First-principles data

Task: estimate the DD-PBE0 on HSE06 geometries result for a C–Sr defect pair (C<sub>O</sub>–Sr<sub>Zr</sub>) in monoclinic zirconia in #14 (charge +1, spin 1/2, on the O site with 3 Zr at a mean 2.09 Å, about C1 symmetry, nucleus: O with 1 C at 1.44 Å and 4 Zr at 2.24 to 2.71 Å, 1.44 Å from the atom with the most spin) (remark: this charge is never the stable one).
Answer: isotropic ¹⁷O hyperfine coupling a -5.66 MHz, axial ¹⁷O hyperfine coupling b (A∥ = a + 2b) -8.58 MHz, quadrupole coupling eQVzz/h of ¹⁷O -6.45 MHz and net spin on the atom (in its Voronoi cell) 0.061 electrons

Q: What does r2SCAN give for N on O's site next to a vacancy of O in monoclinic HfO2 in P21/c (on the O site with 4 Hf neighbours at a mean 2.20 Å and the O site with 3 Hf neighbours at a mean 2.08 Å, net spin 0 μB at charge +1 and 1 μB at charge 0) (remark: from an extrapolated curve; such barriers missed their lab check, and real ones can be far lower)?
A: The classical capture barrier from the configuration-coordinate curves (electron capture at charge +1) is 0.02 eV.

Task: estimate the optB88-vdW//rev-vdW-DF2 result for the surface reaction SiH<sub>2</sub>I<sub>2</sub>* → SiHI<sub>2</sub>* + H* on silicon-terminated tetragonal MoSi<sub>2</sub>(112) precovered with 4.0 N(CH<sub>3</sub>)<sub>2</sub>/nm² (periodic surface cell of 1.24 square nanometres) (remark: not checked against measurements; the surface itself rearranges).
Answer: reaction energy (each species adsorbed separately) -0.07 eV

Task: estimate the r2SCAN result for Ag substituting for Si in α-quartz silica in #154 (spin magnetic moments of 2 and 1 μB in charge states +1 and 0, respectively) (remark: the same atoms are lower as another defect; one charge would lose its carrier to a band; such energies were too low in their lab check).
Answer: vertical emission energy if radiative (electron capture at charge +1) 5.97 eV and vertical photoionization energy (hole release from charge +1) 0.64 eV